Computed values

F6SbTl in R-3m, No. 166
functional: GLLB-SC
calculated band gap: 6.64 eV

As2BrCClSr2 in Cm, No. 8
functional: HSE06
calculated band gap: 1.85 eV

GeSiC in Cm
functional: r²SCAN
calculated band gap: 0.00 eV

Ca3Zn2Ga in P4/mmm, -0.5% biaxial strain in the (100) plane
functional: HSE06
calculated band gap: 0.00 eV